{"formula": "LuCu6O8", "sg": "Fm-3m", "xc": "DFT (r2SCAN)", "DOS at E_F [per eV per atom]": 0.094}
{"formula": "Y6PSe3S2", "sg": "C2/m", "xc": "DFT (r2SCAN)", "DOS at E_F [per eV per atom]": 0.37}
{"formula": "NiRh4Pt7", "sg": "P-3m1", "xc": "DFT (r2SCAN)", "DOS at E_F [per eV per atom]": 1.41}
{"formula": "La2Ni2Ge", "sg": "C2/c", "xc": "DFT (r2SCAN)", "DOS at E_F [per eV per atom]": 0.40}
{"formula": "MgHfFe4", "sg": "F-43m", "xc": "DFT (r2SCAN)", "DOS at E_F [per eV per atom]": 1.23}
{"formula": "SrLaPdGe2", "sg": "C2/m", "xc": "DFT (r2SCAN)", "DOS at E_F [per eV per atom]": 0.54}
{"formula": "Mg6In2N", "sg": "P4/mmm", "xc": "DFT (r2SCAN)", "DOS at E_F [per eV per atom]": 0.29}
{"formula": "LaAgSbO", "sg": "P4/nmm", "xc": "DFT (r2SCAN)", "DOS at E_F [per eV per atom]": 0.26}
{"formula": "TiRhSi", "sg": "P21/m", "xc": "DFT (r2SCAN)", "DOS at E_F [per eV per atom]": 0.59}
{"formula": "Co6GeSi", "sg": "P4/mmm", "xc": "DFT (r2SCAN)", "DOS at E_F [per eV per atom]": 0.58}
{"formula": "ScFe3C", "sg": "Pm-3m", "xc": "DFT (r2SCAN)", "DOS at E_F [per eV per atom]": 0.68}
{"formula": "Cu2Au3Zn4", "sg": "Immm", "xc": "DFT (r2SCAN)", "DOS at E_F [per eV per atom]": 0.33}
{"formula": "Nd2WC2", "sg": "P42/mnm", "xc": "DFT (r2SCAN)", "DOS at E_F [per eV per atom]": 0.46}
{"formula": "SrCuSn", "sg": "Imm2", "xc": "DFT (r2SCAN)", "DOS at E_F [per eV per atom]": 0.39}
{"formula": "Pd8Zn2Se", "sg": "P4/mmm", "xc": "DFT (r2SCAN)", "DOS at E_F [per eV per atom]": 0.61}
{"formula": "LaMgSi", "sg": "C2/m", "xc": "DFT (r2SCAN)", "DOS at E_F [per eV per atom]": 0.39}
{"formula": "BaLa2Sb2", "sg": "P4/mbm", "xc": "r2SCAN+rVV10", "DOS at E_F [per eV per atom]": 0.76}
{"formula": "Sc5ZrPt6", "sg": "Immm", "xc": "DFT (r2SCAN)", "DOS at E_F [per eV per atom]": 0.67}
{"formula": "Sc4NS2", "sg": "Cmmm", "xc": "DFT (r2SCAN)", "DOS at E_F [per eV per atom]": 0.40}
{"formula": "Ti6Ga2Al", "sg": "P-62m", "xc": "DFT (r2SCAN)", "DOS at E_F [per eV per atom]": 0.76}
{"formula": "Ba5AgZn2", "sg": "I4/mcm", "xc": "DFT (r2SCAN)", "DOS at E_F [per eV per atom]": 0.93}
{"formula": "Ti2Ni9Ga", "sg": "P4/mmm", "xc": "DFT (r2SCAN)", "DOS at E_F [per eV per atom]": 0.45}
{"formula": "Ta4NbW4", "sg": "I4/mmm", "xc": "DFT (r2SCAN)", "DOS at E_F [per eV per atom]": 0.83}
{"formula": "YNiCuAl", "sg": "R3m", "xc": "DFT (r2SCAN)", "DOS at E_F [per eV per atom]": 0.56}
{"formula": "Hf3CoGa3Ge2", "sg": "P-62m", "xc": "DFT (r2SCAN)", "DOS at E_F [per eV per atom]": 0.39}
{"formula": "Nb2V5Mo5", "sg": "C2/m", "xc": "DFT (r2SCAN)", "DOS at E_F [per eV per atom]": 0.79}
{"formula": "Cs4NaCd3F12", "sg": "Im-3m", "xc": "DFT (r2SCAN)", "DOS at E_F [per eV per atom]": 0.33}
{"formula": "Co2PdPt8", "sg": "C2/m", "xc": "DFT (r2SCAN)", "DOS at E_F [per eV per atom]": 0.94}
{"formula": "Ba2BiSnTe5", "sg": "Cmc21", "xc": "r2SCAN+rVV10", "DOS at E_F [per eV per atom]": 0.20}
{"formula": "La2MnAl3", "sg": "R-3m", "xc": "DFT (r2SCAN)", "DOS at E_F [per eV per atom]": 0.56}
{"formula": "Y3NiPd2", "sg": "P21/m", "xc": "DFT (r2SCAN)", "DOS at E_F [per eV per atom]": 0.68}
{"formula": "La6Sn2Ge", "sg": "Amm2", "xc": "DFT (r2SCAN)", "DOS at E_F [per eV per atom]": 0.71}